First-principles data

With DFT (PBE), we obtain for ZrPbO$_2$Se [P4/mmm] (pressurized to 5 GPa) a hole effective mass (harmonic mean over directions) of 0.170 m0.